When NbWV2S5Te3 (#6) is calculated with HSE06+D3(BJ), the calculated band gap is 0.00 eV. We ran BEEF-vdW on AuAg2SiSe4(100) surface (#121) (11.5 Å thick) (remark: doubtful: the gap is so narrow that the bands may be crossed or inverted) and found that its calculated band gap is 0.11 eV. We ran AM05 on the (100) surface of SrCrMn2F8 (Cmmm) (3.5 Å film) (remark: not the ground state) and found that its calculated band gap is 0.00 eV. We ran r2SCAN+rVV10+SOC on a two-dimensional structure of ruthenium(III) iodide (#148) (3L) and found that its calculated band gap is 0.00 eV. We ran r²SCAN on ordered Sn0.25Si0.25Ge0.5(110) surface (#44) (film thickness: 11.8 Å, termination: H) and found that its calculated band gap is 1.16 eV. When potassium hexafluorobromate(11-20) surface (#166) (11.5 Å thick) is calculated with HSE06, the calculated band gap is 5.12 eV. We ran rVV10 on Zr4CN3(110) surface (#123) (4.6 Å thick) and found that its calculated band gap is 0.00 eV. We ran r²SCAN on ScCoPtGa(110) surface (#216) (8.7 Å thick) and found that its calculated band gap is 0.00 eV. We ran M08-SO on Cs3PSe3 (#160) and found that its calculated band gap is 4.45 eV. When LiCaBi (#62) is calculated with HSE06, the calculated band gap is 1.07 eV. We ran OFR2 on Co4Sb4TeS3 (#1) and found that its calculated band gap is 0.00 eV. We ran HSE06 on In2Au2Sn (#11) and found that its calculated band gap is 0.00 eV.